First-principles data

crystal  case  method  remark  ETS relative to the separated reactants [eV]  Ea from the adsorbed state [eV]  increase in TS energy caused by the inhibitor, relative to the uninhibited surface, each at its best site [eV]
amorphous Al2O3 with 7.2 OH per 100 Å² of surface  reaction MoCl5 → MoCl4* + Cl* at a full inhibitor layer of ethanethiol (bound by EtSH + OH* → C2H5S* + H2O; 4.5 per nm²), in-plane cell area 1.11 nm²  rev-vdW-DF2//r²SCAN+rVV10  not checked against measurements; from a constrained structure, not a true saddle; one patch of a glass that a learned potential made; the slab has a lower form  1.17  2.21  2.58